Cu₇Se₄ (space group No. 141) by DFT (r2SCAN) → formation energy -0.14 eV/atom
CmZrO₄ (space group No. 227) by DFT (r2SCAN) → formation energy -3.33 eV/atom